Simulation summary

When the CdS (110) (F-43m)/Rb<sub>2</sub>O (110) (Fm-3m) interface, coincidence cell 3 is calculated with r2SCAN+rVV10, the work of separation is 0.895 J/m2, the d<sub>min</sub> (film–substrate) is 2.07 Å and the interfacial dipole shift is 2.18 eV.
When the Al (110) (Fm-3m)/Zr<sub>2</sub>Si (211) (I4/mcm) interface is calculated with r2SCAN+rVV10, the work of separation is 2.85 J/m2, the d<sub>min</sub> (film–substrate) is 2.47 Å and the work function difference (Al minus Zr<sub>2</sub>Si) is 0.137 eV.